DFT results

hexagonal close-packed zinc metal, +3.6% uniaxial strain along [11-20]
functional: rev-vdW-DF2
remark: doubtful
energy relative to the unstrained cell: 3.922 meV/atom

tetragonal calcium dicarbide, -3% uniaxial strain along [110]
functional: PBEsol
energy relative to the unstrained cell: 5.623 meV/atom
uniaxial stress, positive in tension: -3.912 GPa